Simulation summary

CuVAsO6 [Cc] by SevenNet-l3i5 (machine-learned potential) => bulk modulus 53 GPa
Cu2NiAg [R3m] by EAM (force field) => bulk modulus 117 GPa
VBaO3 [#221] by MACE-MPA-0 (machine-learned potential) => bulk modulus 166 GPa
In4TeSeS2 [#156] by PET-OMAD-S+D3(BJ) (machine-learned potential) => bulk modulus 35 GPa
wurtzite indium(III) antimonide [#186] by DFT (PBE) => bulk modulus 37 GPa [experiment: InSb (F-43m): bulk modulus = 46.6 GPa (293 K)]
ZrGe5N8 [R-3m] by PET-OMat-S+D3(BJ) (machine-learned potential) => bulk modulus 201 GPa
Sn2LaKS6 [#123] by PET-OMat-S (machine-learned potential) => bulk modulus 53 GPa
MoIrK2O6 [#123] by DFT (PBE) => bulk modulus 172 GPa
Cu2TaTi [#225] by EAM (force field) => bulk modulus 140 GPa
2H-WSe2 [P63/mmc] by rVV10 => bulk modulus 51 GPa [experiment: bulk modulus = 72 GPa]
NbSiC2 [#186] by PET-OMat-S (machine-learned potential) => bulk modulus 186 GPa
MoHfN2 [#174] by PET-OMat-S (machine-learned potential) => bulk modulus 274 GPa
TiWCSi [#160] by PET-MAD-S 1.6 (machine-learned potential) => bulk modulus 202 GPa
Al4NPAs2 [#160] by PET-OMAD-S (machine-learned potential) => bulk modulus 86 GPa
InGaN2 [Cm] by DFT (PBEsol) => bulk modulus 157 GPa
Cd2SeTe [P3m1] by Stillinger-Weber (force field) => bulk modulus 47 GPa
body-centered tetragonal indium metal by PBE+D3 => bulk modulus 39 GPa [experiment: bulk modulus = 41 GPa (298 K)]
Hf3Sr4O10 [#139] by SevenNet-0 (machine-learned potential) => bulk modulus 145 GPa
NbRuSr2O6 [#123] by SevenNet-0 (machine-learned potential) => bulk modulus 158 GPa
ZnPdMg2 [#123] by PET-OMat-S (machine-learned potential) => bulk modulus 65 GPa
rock-salt magnesium sulphide [#225] by DFT (PBEsol) => bulk modulus 78 GPa [experiment: bulk modulus = 78.9 GPa]
L21 SnTiRu2, in the unit cell of Ru2FeSn by MACE-MPA-0 (machine-learned potential) => bulk modulus 243 GPa
manganese metastannate (MnSnO3) [#161] by rigid-ion Morse (force field) (remark: not the ground state) => bulk modulus 166 GPa [experiment: MnSnO3 (perovskite, Pnma): bulk modulus = 196 GPa (powder, isothermal, high-pressure phase, extrapolated to zero pressure, K' assumed 4, diamond anvil cell XRD)]
HfSnO4 [#65] by DFT (PBE) => bulk modulus 191 GPa